First-principles data

[r²SCAN] a-InGaZnO4 (low density, 5.24 g/cc), O atom (bonded to 2 In, 1 Ga and 1 Zn at 1.84 to 2.40 Å), quenched sample no. 2, free of defects (remark: such values missed their lab check; a learned potential made the glass): ¹⁷O quadrupolar coupling constant C_Q = -3.23 MHz, asymmetry ηQ of the quadrupole coupling tensor = 0.87